## LiCrBr4 [P2/c, #13]
r2SCAN+rVV10 results
remark: the magnetic order is undecided
net spin moment: 0.50 Bohr magnetons per atom

## MgHfN2 [I41/amd, #141], bands: hse06, direction: fastest, kelvin: 300, field: 300, length: 50, mass: 0.228
ensemble Monte Carlo (on r2SCAN's valleys corrected by HSE06, with an input set by hand) results
remark: with an input chosen by hand
average electron velocity over the first 50 nm at 300 kV/cm: 2.41 10⁷ cm/s
longitudinal electron mobility (∥ E, Monte Carlo): 540 cm² V⁻¹ s⁻¹

## MnP-type RhAs, (210) surface plane
DFT (r2SCAN) results
workfunction: 5.00 eV

## Magnéli phase V5O9
r2SCAN, quasi-harmonic to first order results
average linear CTE at 300 K (r2SCAN): 6.8 10⁻⁶/K
mean αL (r²SCAN, 300–1000 K): 7.9 10⁻⁶/K
average Grüneisen parameter at 300 K (r2SCAN): 1.31
r2SCAN thermal pressure coefficient at 300 K: 4.24 MPa/K

## La5RhIn2 [I4/mcm]
r2SCAN+rVV10 results
volumetric mass density: 6.97 g/cm^3
formation energy ΔEcp relative to the most competing phases: 52 meV per atom
cohesive energy of the solid: 4.57 eV/atom
electronic density of states at the Fermi level N(EF): 0.89 per eV per atom

## Mg2CrNb2O8 [C2/c]
DFT (r2SCAN) results
net spin moment: 0.31 Bohr magnetons per atom

## ScTaN2 [R-3m, #166]
DFT (r2SCAN) results
volumetric mass density: 9.74 g/cm^3
formation energy ΔEcp relative to the most competing phases: 149 meV per atom
cohesive energy of the solid: 7.11 eV/atom
electronic density of states at the Fermi level N(EF): 0.31 per eV per atom

## ordered In0.5Ga0.5N [I-42d, #122]
DFT (r2SCAN) results
mean atomic volume: 13.3 Å^3/atom